DFT results

## Si0.5Ge0.5(100)-(2×1), with one Cl on each dimer atom, recoil ejection of Cl from the surface, kick 50° from the outward normal at a random open azimuth to the Cl atom, which has 1 Cl-Ge bond to the surface and is outermost, 1.22 nm² cell at 0 K, one trajectory after a recoil of 5.251 eV
r2SCAN molecular dynamics results
maximum attractive force on the departing Cl atom: 2.22 eV/Å
Cl height change z − z_0 at the peak restoring force: 0.54 Å
outgoing angle θ_out measured from the normal as the Cl gets clear of the surface: 53 deg
surface-parallel component of the Cl kinetic energy at escape: 0.63 eV
E_k(slab) when the Cl gets clear of the surface: 0.33 eV
maximum atomic displacement in the slab as the Cl atom clears the surface: 1.26 Å

## gas-phase reaction As(NCO)3 → As(NCO)2 + NCO
PBE0-D3(BJ) results
remark: not checked against measurements
BDE_298: 314.3 kJ/mol
reaction entropy at 298 K and 1 bar: 167 J/(mol K)

## ZrO2:La (Pca2₁, 6.25% cation-site substitution, 1.56% of O sites vacant for charge balance), stress-free, one quasi-random Zr30La2O63 cell
r2SCAN+rVV10 results
mean atomic charge of La from Bader analysis: 2.14 e
mean atomic charge of Zr from Bader analysis: 2.68 e
mean atomic charge of O from Bader analysis: -1.35 e

## amorphous In-Ga-Zn-O (In:Ga:Zn = 3:1:1), O atom (of a hydroxyl; neighbours In at 2.28 Å (which has 6 O), In at 2.30 Å (6 O), In at 2.31 Å (6 O); H at 0.977 Å; 0.98 Å from the defect) at interstitial H (charge +1; as a hydroxyl; nearest metals In at 2.6 Å, Zn at 2.7 Å, In at 2.7 Å, Ga at 2.7 Å and In at 2.8 Å)
DFT (r2SCAN) results
remark: not checked against measurements; a learned potential made the glass; without the cell's charged background, about 0.2 eV higher per unit of positive charge; with the core hole its sign may differ
O 1s BE shift (initial state only) vs. mean O BE of the defect-free film: 1.38 eV
O 1s BE shift (initial state only, same atom, defective minus pristine): 1.28 eV

## a-Al2O3 on a-In3GaZn2O8, Ga atom (bonded to 4 O at 1.81 to 1.90 Å; 2.5 Å from the defect's centre; 3.3 Å into the amorphous In3GaZn2O8 from the interface) at an O vacancy (charge +2; 2.8 Å into the amorphous In3GaZn2O8 from the interface) in a stack
HSE06 ΔSCF results
remark: atoms' shifts narrowly missed their lab check; one small model of the interface; includes a wider rearrangement of the stack; atoms move off their sites
Ga 2p XPS peak shift toward higher binding energy from the average position inside the amorphous In3GaZn2O8 before the defect is introduced: 0.30 eV

## gaseous benzenethiol (PhSH), C atom (bonded to H and 2 C; C-C 1.39 Å; the higher in binding energy of 2 such; one of 2 alike), isolated molecule
r2SCAN on r2SCAN+rVV10 geometries results
ground-state Bader charge of C: -0.04 e
q_Bader(C) with the core hole (hole charge included): -1.23 e

## pair of neutral Mg and Ca atoms in vacuum, lowest electronic state found, spin-unrestricted
scalar-relativistic r2SCAN results
remark: spin-contaminated, so the true ground state's may differ
N_α − N_β at R = 0.2 Å: 0.00
N_α − N_β at R = 0.8 Å: 0.00
N_α − N_β at R = 0.9 Å: 0.00
N_α − N_β at R = 1 Å: 0.00
N_α − N_β at R = 2.2 Å: 0.00

## the gas-phase reaction WHF4 → WF3 + HF
ωB97M(2)//PBE0-D3(BJ) results
remark: not checked against measurements
heat of reaction at 298 K (ΔH, negative if exothermic): 194.7 kJ/mol

## SiC* → C* + Si* on the Al-terminated (110) surface of Al3Ti
rev-vdW-DF2 results
C–Si distance in the transition state, breaking bond: 2.86 Å
ν‡ (magnitude of the imaginary frequency, fixed slab): 103 cm-1
transition-state net Bader charge of the adsorbate: -3.55 e
zero-point energy correction to the forward activation energy: -0.03 eV

## amorphous Ga2O3 (a-Ga2O3), Ga atom (neighbours O at 1.86, 1.92, 1.95, 1.96 and 2.07 Å; nearest metal Ga at 2.87 Å; 4.39 Å from the defect) at interstitial H (charge 0; as a hydroxyl; nearest metals Ga at 2.1 Å, Ga at 2.4 Å, Ga at 2.6 Å, Ga at 2.9 Å and Ga at 3.4 Å)
LAK on r2SCAN geometries results
remark: not checked against measurements; a learned potential made the glass; the isotropic part lacks core polarization; this form is never the stable one in HSE06
⁶⁹Ga isotropic hyperfine coupling constant: 22.8 MHz
principal hyperfine parameter A_ii(⁶⁹Ga), smallest by absolute value: 21.1 MHz
principal ⁶⁹Ga hyperfine coupling constant of intermediate magnitude: 22.2 MHz
principal ⁶⁹Ga hyperfine coupling constant of largest magnitude: 25.3 MHz

## (001)Si/SiO2 structure, O atom (bonded to 2 Si at 1.62 to 1.63 Å with an angle of 148°; 2.0 Å from the defect's centre; 0.7 Å into the Si from the interface) at a Si dangling bond (backed by two Si and one O) with added F (charge 0; 0.7 Å into the Si from the interface) in a stack
HSE06 ΔSCF results
remark: atoms' shifts narrowly missed their lab check; one small model of the interface; includes this model's interface dipole
O 1s XPS peak shift toward higher binding energy from the average position inside the amorphous SiO2 before the defect is introduced: -1.30 eV

## amorphous InGaZnO4 quenched at 3 K/ps, O atom (bonded to 2 Ga and 1 Zn; 3.12 Å from the defect) at an O vacancy (charge 0; the missing O was bonded to 3 In and 1 Zn; nearest metals Zn at 1.7 Å, In at 1.8 Å, In at 2.6 Å, In at 3.1 Å and In at 3.3 Å)
HSE06 on r2SCAN geometries results
remark: such values missed their lab check; a learned potential made the glass
NQCC C_Q for ¹⁷O: 3.08 MHz

## gaseous Se(vinyl)Cl, name: chloro(vinyl)selenium
binary-encounter-Bethe (BEB) theory on Hartree-Fock orbitals with an ωB97M-V threshold results
remark: not checked against measurements
peak electron-impact total ionization cross section (TICS): 11.8 Å²
electron energy at the ionization cross section maximum: 68 eV

## monoclinic HfO2 (space group P21/c), Al on Hf's site, charge +1, spin 1, about C1 symmetry, nucleus: Hf with 7 O at 2.03 to 2.25 Å, 2.25 Å from the atom with the most spin
hybrid DFT (HSE06) results
remark: a lower, rearranged state exists; the isotropic part lacks core polarization
Hf-177 isotropic HFCC: -15.0 MHz
axial part (A∥ − A_iso)/2 of the ¹⁷⁷Hf hyperfine tensor: -0.54 MHz

## indium gallium oxide (amorphous, 1 In per 5 Ga), nearest metal to an H on metal at an O vacancy holding two H (charge 0)
LAK ΔSCF on r2SCAN geometries results
remark: not checked against measurements; a learned potential made the glass
mean shift in Ga 2p core-electron binding energy (ΔCEBE) across 4 sites where the atom is gallium, measured from that element's average in the defect-free film: -0.47 eV
Ga 2p BE shift vs. the defect-free film's Ga mean (lowest of 4 Ga sites): -0.64 eV
shift in Ga 2p core-electron binding energy (ΔCEBE) from the Ga average of the film without defects, maximum of 4 gallium sites: -0.34 eV
Ga 2p ΔBE spread (1σ over the 4 selected sites that are Ga): 0.13 eV

## 4-atom copper nucleus on α-cristobalite SiO2(101) bearing 4.9 single (non-geminal) silanols per nm², lowest form found, unreacted with the surface
rev-vdW-DF2 results
remark: the same calculation in r2SCAN+rVV10 missed its lab check; the flat form isn't level
island binding energy per atom with respect to well-separated adatoms (> 0 if bound): 1.39 eV
E/atom above the bulk metal: 1.74 eV
E_b/n relative to isolated gas-phase atoms (positive = bound): 1.86 eV
E_2 + E_2 − E_N (adsorbed clusters, N the total number of atoms): 0.82 eV

## the reaction Ir(MeCp)(chd)* + O* → Ir(cyclo[CH2CHCHCHCHCH])(MeCp)* + OH* on Ir(111), chd: 1,3-cyclohexadiene
harmonic transition-state theory on rev-vdW-DF2 results
remark: this method missed its lab check on barriers
log10(k_f/s⁻¹) at 200 °C, per site at unit coverages: 1.0
log10(k_f/s⁻¹) at 300 °C, per site at unit coverages: 3.3
log10(k_f/s⁻¹) at 400 °C, per site at unit coverages: 4.9
lg(k_rev/s⁻¹) at 300 °C, site-normalised, unit coverages: -17.8

## Ru(0001) with a terrace F density of 4.0 per nm², etch step *RuO2F + *F → RuO2F2(g) (the Ru is an adatom, and takes F from the terrace), 1.01 nm² cell
r2SCAN+rVV10 results
remark: a structure isn't fully relaxed
atomic charge of the reacting F atom at the transition state from Bader analysis: -0.67 e

## NbBr4 surface species on a NbSi2(10-12) slab with silicon termination
rev-vdW-DF2 results
change in zero-point energy upon adsorption: 0.02 eV
q_Bader(ads): -1.02 e
ΔΦ_ads at an area of 1.53 nm² per adsorbate: 0.15 eV
highest adsorbate normal-mode frequency (harmonic approximation): 201 cm-1

## titanium-doped ZrO2 in the polar Pca2_1 phase, Ti on 6.25% of cation sites, (001) film at 0% biaxial strain, one quasi-random Zr30Ti2O64 cell
DFT (r2SCAN) results
remark: not checked against measurements
a lattice parameter: 5.288 Å
unit-cell parameter b: 5.053 Å
c-axis length: 5.085 Å

## gas-phase dissociation RhCp(C4H6) → RhCp + 1,3-C4H6, ligand: butadiene
ωB97M-V//ωB97X-D3(BJ) results
remark: not checked against measurements
BDE at 0 K: 3.05 eV

## gaseous Se(SiH3)2⁻, doublet, anion of: bis(silyl)selenium
ωB97X-D3(BJ) results
remark: the ion is at best metastable
net atomic charge of selenium in the Hirshfeld scheme: -0.42 e
least positive Hirshfeld charge on one silyl ligand: -0.38 e
most positive Hirshfeld charge on one silyl ligand: -0.20 e
integrated spin density on the Se atom (Hirshfeld partitioning): 0.28
lowest Hirshfeld spin population on one silyl ligand: 0.06
highest Hirshfeld spin population on one silyl ligand: 0.66

## elementary step TiBr4* + AlH3* → AlH3Br* + TiBr3* on the Al-terminated (110) surface of γ-TiAl
harmonic transition-state theory on optB88-vdW//rev-vdW-DF2 results
remark: the same calculation in rev-vdW-DF2 missed its lab check on barriers; a bond is so stretched that an adsorbate may be little more than its pieces; a lower path, on which other bonds change too, may exist
lg(k_rev/s⁻¹) at 300 °C, site-normalised, unit coverages: 2.0

## silicon-I, Zn–C defect pair (ZnSi–CSi), charge 0, spin 1, about C3v symmetry, nucleus: Si with 4 Si at 2.35 to 2.37 Å, 3.86 Å from the atom with the most spin, mean of 6 alike
PBEsol on HSE06 geometries results
net unpaired spin inside the atomic Voronoi polyhedron: 0.032 electrons